Within ωB97M-V//ωB97X-D3(BJ), gaseous nHexNH2 (name: hexylamine) is found to have a N 2p character of the orbital vacated on vertical ionization of 73 %, a H 1s character of the orbital vacated on vertical ionization of 13 %, a C 2p character of the orbital vacated on vertical ionization of 7 %, a N 2s character of the orbital vacated on vertical ionization of 6 % and a hole-orbital RMS radius (vertical ionisation) of 1.4 Å.

gaseous NiBr(NH2) (name: amidobromonickel) was studied in ωB97M-V//ωB97X-D3(BJ) (remark: spin-contaminated; lacks the spin-orbit correction), where its N 2p character of the orbital vacated on vertical ionization equals 91 %, its Ni 3d character of the orbital vacated on vertical ionization equals 7 % and its hole-orbital RMS radius (vertical ionisation) equals 1.2 Å.

gaseous MgH(NEtMe) (name: (ethylmethylamido)hydridomagnesium) was studied in ωB97M-V//ωB97X-D3(BJ), where its N 2p character of the orbital vacated on vertical ionization equals 76 %, its H 1s character of the orbital vacated on vertical ionization equals 18 % and its hole-orbital RMS radius (vertical ionisation) equals 1.5 Å.

gaseous SiH3(NEt2) (name: (diethylamino)silane) was studied in ωB97M-V//ωB97X-D3(BJ), where its N 2p character of the orbital vacated on vertical ionization equals 68 %, its H 1s character of the orbital vacated on vertical ionization equals 18 %, its C 2p character of the orbital vacated on vertical ionization equals 10 % and its hole-orbital RMS radius (vertical ionisation) equals 1.7 Å.

Within ωB97M-V//ωB97X-D3(BJ), gaseous Mg(NH2)(OiPr) (name: amido(isopropoxo)magnesium) is found to have a N 2p character of the orbital vacated on vertical ionization of 90 %, an O 2p character of the orbital vacated on vertical ionization of 7 % and a hole-orbital RMS radius (vertical ionisation) of 1.6 Å.

Within ωB97M-V//ωB97X-D3(BJ), gaseous HNEtMe (name: ethylmethylamine) is found to have a N 2p character of the orbital vacated on vertical ionization of 71 %, a H 1s character of the orbital vacated on vertical ionization of 19 %, a N 2s character of the orbital vacated on vertical ionization of 5 %, a C 2p character of the orbital vacated on vertical ionization of 5 % and a hole-orbital RMS radius (vertical ionisation) of 1.4 Å.

gaseous BH2(NCO) (name: (isocyanato)borane) was studied in ωB97M-V//ωB97X-D3(BJ), where its N 2p character of the orbital vacated on vertical ionization equals 41 %, its O 2p character of the orbital vacated on vertical ionization equals 22 %, its H 1s character of the orbital vacated on vertical ionization equals 22 %, its B 2p character of the orbital vacated on vertical ionization equals 8 % and its hole-orbital RMS radius (vertical ionisation) equals 1.8 Å.

Within ωB97M-V//ωB97X-D3(BJ), gaseous Co(NMe2)2 (name: bis(dimethylamido)cobalt) (remark: spin-contaminated) is found to have a N 2p character of the orbital vacated on vertical ionization of 72 %, a H 1s character of the orbital vacated on vertical ionization of 16 %, a Co 3d character of the orbital vacated on vertical ionization of 10 % and a hole-orbital RMS radius (vertical ionisation) of 1.6 Å.

gaseous NbF5(NH3) (name: amminepentafluoroniobium) was studied in ωB97M-V//ωB97X-D3(BJ), where its N 2p character of the orbital vacated on vertical ionization equals 53 %, its F 2p character of the orbital vacated on vertical ionization equals 38 %, its N 2s character of the orbital vacated on vertical ionization equals 4 % and its hole-orbital RMS radius (vertical ionisation) equals 1.8 Å.

Within ωB97M-V//ωB97X-D3(BJ), gaseous SnCl3(NSi2H6) (name: trichloro(disilylamido)tin) is found to have a N 2p character of the orbital vacated on vertical ionization of 66 %, a H 1s character of the orbital vacated on vertical ionization of 26 % and a hole-orbital RMS radius (vertical ionisation) of 1.9 Å.

Within ωB97M-V//ωB97X-D3(BJ), gaseous AlF3(NHMe2) (name: (dimethylamine)trifluoroaluminium) is found to have a N 2p character of the orbital vacated on vertical ionization of 46 %, a F 2p character of the orbital vacated on vertical ionization of 20 %, a H 1s character of the orbital vacated on vertical ionization of 17 %, a C 2p character of the orbital vacated on vertical ionization of 12 % and a hole-orbital RMS radius (vertical ionisation) of 1.9 Å.

Within ωB97M-V//ωB97X-D3(BJ), gaseous pyridine is found to have a N 2p character of the orbital vacated on vertical ionization of 66 %, a C 2p character of the orbital vacated on vertical ionization of 14 %, a N 2s character of the orbital vacated on vertical ionization of 10 %, a H 1s character of the orbital vacated on vertical ionization of 7 % and a hole-orbital RMS radius (vertical ionisation) of 1.4 Å.